{"formula": "clean copper (111) surface", "case": "reaction [C5H7O2]* + Zr(NMe2)4 → NMe2* + [C5H7O2]Zr(NMe2)3* (Zr(NMe2)4 = tetrakis(dimethylamido)zirconium) at a full inhibitor layer of acetylacetone (enol) (bound by Hacac → C5H7O2* + ½ H2; 2.7 per nm²), 1.48 nm² periodic slab model", "xc": "optB88-vdW//r2SCAN+rVV10", "remark": "not checked against measurements; a product has no bond to the surface, and might desorb", "ΔE_r for forming the adsorbed products from the non-interacting reactants [eV]": -1.92}